Calculated properties

formula	space group	system	functional	remark	result
SrMoS3	Pm-3m	-	DFT-PBEsol	-	average DOS within approximately ±0.2 eV of the Fermi level 0.506 states/eV per atom
double perovskite Ba2CuOsO6	-	-4.5% biaxial strain parallel to (001)	DFT (r2SCAN)	-	average DOS within approximately ±0.2 eV of the Fermi level 0.535 states/eV per atom; electron spin polarization in an energy window around EF 59.62 %; max. atomic spin moment ms 1.047 μB
Cu2Se	Cmcm	-	DFT (r2SCAN)	-	average DOS within approximately ±0.2 eV of the Fermi level 0.038 states/eV per atom; isotropic shear modulus μ (Hill approximation) 20.24 GPa; isotropic Young's modulus in the Voigt–Reuss–Hill (VRH) scheme 53.30 GPa; isotropic Poisson ratio (VRH) 0.317; longitudinal sound velocity vl (polycrystalline) 3.434 km s⁻¹; transverse elastic wave velocity in the polycrystal 1.779 km s⁻¹
Ti3FeCu	Fmmm	-	DFT (LDA)	-	average DOS within approximately ±0.2 eV of the Fermi level 1.114 states/eV per atom
Ba2LaCoO6	Fm-3m	-	r²SCAN+SOC	-	average DOS within approximately ±0.2 eV of the Fermi level 0.531 states/eV per atom; max. atomic spin moment ms 1.479 μB; largest magnitude of the atomic orbital moment μL 0.089 μB
BeCo2Si	P4/mmm	-	DFT (r2SCAN)	-	average DOS within approximately ±0.2 eV of the Fermi level 0.386 states/eV per atom; mean Fermi velocity ⟨vF⟩ 2.549 10⁵ m/s; isotropic shear modulus μ (Hill approximation) 138.9 GPa; isotropic Young's modulus in the Voigt–Reuss–Hill (VRH) scheme 349.1 GPa; second-order elastic constant C11 370.1 GPa; second-order elastic constant C12 194.2 GPa
Y2Cr2Si3	C2/m	-	revTPSS	-	average DOS within approximately ±0.2 eV of the Fermi level 0.664 states/eV per atom
Y3Ru2In	P4/mmm	+2% [100] uniaxial strain, lateral dimensions fixed	HSEsol	-	average DOS within approximately ±0.2 eV of the Fermi level 0.404 states/eV per atom; ΔE vs. the undeformed cell 4.713 meV per atom; stress along the uniaxial loading direction (positive for tension) 3.631 GPa
Zr2Si	I4/mcm	-	vdW-DF-C09	-	average DOS within approximately ±0.2 eV of the Fermi level 0.535 states/eV per atom
In3Ag2Co2Sb3	P3m1	-3.6% strain applied along the [1-100] axis	DFT-PBEsol	-	average DOS within approximately ±0.2 eV of the Fermi level 0.537 states/eV per atom; stress along the uniaxial loading direction (positive for tension) -2.238 GPa
Sr3Zn	P4/mmm	+3% (001) biaxial strain, out-of-plane dimension fixed	DFT (r2SCAN)	-	average DOS within approximately ±0.2 eV of the Fermi level 1.004 states/eV per atom; mean Fermi velocity ⟨vF⟩ 3.437 10⁵ m/s; ΔE vs. the undeformed cell 8.320 meV per atom; mean in-plane stress σ∥ (positive = tensile) 1.082 GPa
TaMnNi5Rh	Pmmm	-1.6% uniaxial strain along [010]	MS1	-	average DOS within approximately ±0.2 eV of the Fermi level 0.592 states/eV per atom; electron spin polarization in an energy window around EF -39.01 %; max. atomic spin moment ms 3.777 μB; ΔE vs. the undeformed cell 2.909 meV per atom; stress along the uniaxial loading direction (positive for tension) -5.011 GPa
YbCuIn5	P4/mmm	-	DFT-PBEsol	doubtful	average DOS within approximately ±0.2 eV of the Fermi level 0.371 states/eV per atom
V6C3N	R3	-	MS0	-	average DOS within approximately ±0.2 eV of the Fermi level 0.609 states/eV per atom
MgCuS2	P3m1	-	DFT-PBEsol	-	average DOS within approximately ±0.2 eV of the Fermi level 0.621 states/eV per atom; mean Fermi velocity ⟨vF⟩ 2.992 10⁵ m/s
IrPd3	Pm-3m	fixed IrRh3 cell	DFT (LDA)	doubtful	average DOS within approximately ±0.2 eV of the Fermi level 1.221 states/eV per atom; mean Fermi velocity ⟨vF⟩ 3.555 10⁵ m/s
Rh5GaP	P4/mmm	-	r²SCAN+rVV10	-	average DOS within approximately ±0.2 eV of the Fermi level 0.673 states/eV per atom
CoTi2S4	C2/m	at 6 GPa	MS-PBEl	-	average DOS within approximately ±0.2 eV of the Fermi level 0.545 states/eV per atom
Pt5Zn3	Cmmm	-2% uniaxial strain along [001]	WC	-	average DOS within approximately ±0.2 eV of the Fermi level 0.559 states/eV per atom
half-Heusler ErNiSb	F-43m	-	DFT (r2SCAN)	-	average DOS within approximately ±0.2 eV of the Fermi level 2.091 states/eV per atom; mean Fermi velocity ⟨vF⟩ 0.193 10⁵ m/s; electron spin polarization in an energy window around EF -98.86 %; max. atomic spin moment ms 2.880 μB
LaCoC2	P4/nmm	fixed ScCoC2 cell	DFT (r2SCAN)	-	average DOS within approximately ±0.2 eV of the Fermi level 0.335 states/eV per atom
A15 Mo3Si	-	-3% biaxial strain parallel to (001)	DFT-PBEsol	doubtful	average DOS within approximately ±0.2 eV of the Fermi level 0.481 states/eV per atom
AuGaO2	P63/mmc	-	PBEsol+D3(BJ)	-	average DOS within approximately ±0.2 eV of the Fermi level 0.095 states/eV per atom
TiIr2Ga	I4/mmm	-	DFT (r2SCAN)	-	average DOS within approximately ±0.2 eV of the Fermi level 0.239 states/eV per atom; mean Fermi velocity ⟨vF⟩ 7.697 10⁵ m/s